Calculated properties

Cd2GeSiAs2P2 (space group C2) by HSE (remark: doubtful: it includes the strain energy of another functional's geometry) -> mixing energy relative to Cd2GeSiP4 and Cd2GeSiAs4 in the I-4 structure 6.281 meV/atom